First-principles data

At the LDA level, C11b NbSi2 (+4.5% shear, axes [100] and [001]) shows an electronic density of states near the Fermi level (within about 0.2 eV) of 0.323 states/eV per atom, a Fermi velocity averaged over the Fermi surface of 6.619 10⁵ m/s, an energy relative to the unstrained structure of 16.75 meV/atom and a shear stress component of 8.469 GPa.
According to r²SCAN, MoNi7 (Fm-3m) has an electronic density of states near the Fermi level (within about 0.2 eV) of 1.034 states/eV per atom, a spin polarisation near the Fermi level of -33.27 % and a maximum site-projected spin moment of 0.909 Bohr magnetons.